compound; symmetry; system; functional; result
KBaBr3; R-3; -; HSE06; calculated direct gap Eg^dir 5.72 eV
rhombohedral Ge3Te4; R-3m; -; r2SCAN; ΔEf 0.0 eV/atom
tetragonal Ba2Br2FH; P4/nmm; -; AFQMC on cohesion (against r²SCAN); AFQMC correction to E_coh -0.03 eV/atom
Hf5CuBi3; P63/mcm; -; r2SCAN; ΔEf -0.2 eV/atom
tetragonal AgAlS4Zn2; I-42m; -; r2SCAN; ΔEf -0.9 eV/atom
orthorhombic LiMo2O4; Imma; -; r²SCAN+U; "stabilisation energy of the lowest-energy order found (collinear or non-collinear) with respect to the candidate's own magnetic order 0.0 meV per magnetic atom; energy gain of noncollinear order at fixed geometry 1.9 meV per magnetic atom; stabilisation energy of non-collinear magnetic order with respect to the lowest-energy collinear order 0.0 meV per magnetic atom; energy gain of noncoplanar order over the lowest coplanar or collinear state 0.0 meV per magnetic atom; ΔE = E(FM) − E(lowest order, noncollinear included) 103.8 meV per magnetic atom; magnetisation with non-collinear order allowed 0.00 T"
orthorhombic DyNi4Th; Pmmm; -; r2SCAN; cell volume per atom 17 Å^3/atom
monoclinic Cu2Ga2SeTe3; C2; (20-1) facet; r²SCAN+rVV10; surface energy 0.6 J/m2